Computed values

* monoclinic B1 Ca1 O5 W1 in No. 15: r2SCAN+U cell volume per atom 10.9 Å^3/atom
* trigonal Ac3 Ga5 O14 Si1 in No. 143: r2SCAN cell volume per atom 13.4 Å^3/atom
* monoclinic Se4 Te1 Ti1 in No. 10: r2SCAN+rVV10 cell volume per atom 25.1 Å^3/atom
* monoclinic Ca1 Cl5 K1 Sn1 in No. 15: r2SCAN+rVV10 cell volume per atom 31.1 Å^3/atom